## YScPd [P-62m], (10-10) surface plane, 18.3 Å thick film
HSE06 results
work function: 2.75 eV

## MgRhCuSn [F-43m], (110) surface plane, 8.9 Å thick film
vdW-DF-cx results
work function: 3.84 eV